First-principles data

Task: estimate the PBE0-D3(BJ)//ωB97X-D3(BJ) result for the gas-phase dissociation SbH3 → SbH2 + H (remark: not checked against measurements).
Answer: dissociation energy at 0 K 2.71 eV